With r²SCAN+rVV10, we obtain for the (11-20) surface of HfZrAsP (space group R3m) (7.3 Å film) (remark: doubtful: it includes the strain energy of another functional's geometry) a γ_surf of 2.02 J/m².

Calculations on a neutral Te vacancy (site 2 of 2) in Cd3Zn3S4Te2 (space group P3m1) (36-atom cell, from the pure elements) with r²SCAN+rVV10 yield an E_form of 3.25 eV.

Calculations on the (0 1 0) surface plane of AgBi2ClSe3 (space group P21/m, monoclinic) (8.2 Å film) with PBEsol yield an electron affinity (EA) of 4.31 eV.

With r2SCAN, we obtain for the (1 1 0) surface plane of AlCo2Mo (space group Fm-3m, cubic) (4.1 Å film) a total magnetic moment per atom of 0.27 μB/atom.

Calculations on the (11-20) surface plane of Cl6CrRbV (space group P312, trigonal) (6.2 Å film) with HSE06 yield an IP of 6.79 eV.

Calculations on an As-for-Si substitution (As_Si) (site 1 of 2) in IrNb2PdSi2 (space group Pmc21, orthorhombic) (1 in 8) with HSE06 yield an average DOS within approximately ±0.4 eV of the Fermi level of 0.379 states/eV per atom.

Calculations on Pb4S4Se3Sn4Te (space group Cm, monoclinic) with PET-OMat-S (machine-learned potential) (remark: doubtful: the cells may differ in a second way, such as a distortion that only some of them made, so their differences needn't come from the stated change) yield a mixing enthalpy with respect to R-3m PbSnSSe and R-3m PbSnSTe of 2.737 meV atom⁻¹.

With PBEsol, we obtain for AsLa2N2Ni4P (space group Amm2, orthorhombic) a ΔHf of -0.91 eV per atom.